Within HSE, YGdCF2 (No. 156) is found to have a theoretical direct band gap of 1.93 eV.